DFT results

Formula & Case & Functional & Remark & Reaction energy with both reactants and products at infinite separation [eV] & Reaction energy at the most stable site found, from separated reactants to separated products [eV] & Energy change from separated reactants to products still adsorbed on the surface [eV] & Product desorption energy [eV] \\
\hline
hydroxylated β-Ga2O3(010), with 5.8 terminal OH and 5.8 bridging OH per nm² & reaction O-H* + Sn(OMe)4 → O-Sn(OMe)3* + MeOH (first ligand exchange), 1.37 nm² cell & r2SCAN+rVV10 & not checked against measurements & -0.90 & -2.99 & -2.38 & 1.48 \\